{"compound": "HfO2(-111) (monoclinic, hydroxylated, 2.3 terminal OH nm⁻² + 2.3 bridging OH nm⁻²)", "system": "C atom (bonded to O and Co; C-O 1.16 Å, C-Co 1.73 Å) of intact adsorbed Co(CO)3(NO), coverage 0.76 × 10¹⁴ cm⁻²", "method": "r²SCAN ΔSCF on r²SCAN+rVV10 geometries", "remark": "not checked against measurements; a bond of the surface opens; less sure, as electrons probably drifted into a level that the hole pulls down", "C 1s BE shift (ref. C bound to O and Co in Co(CO)3(NO) gas) [eV]": -1.82, "final-state (screening) part of the C 1s shift relative to C bonded to O and Co in gaseous Co(CO)3(NO) [eV]": -1.71}
{"compound": "dehydrated amorphous SiO2 surface exposing strained silicon atoms and bearing 1.4 free OH groups per square nanometer", "system": "C atom (bonded to 3 H and O; C-O 1.44 Å; one of 2 alike) of intact adsorbed SiPh(OMe)3, coverage 0.69 × 10¹⁴ cm⁻²", "method": "HSE06 ΔSCF on r²SCAN+rVV10 geometries", "remark": "not checked against measurements; one small patch, and a learned potential made the glass; the surface is metastable, as it has a lower form; at best metastable, as a reacted form is lower", "C 1s XPS binding-energy shift relative to C bonded to 3 H and O in gas-phase PTMS (phenyltrimethoxysilane) [eV]": 0.21}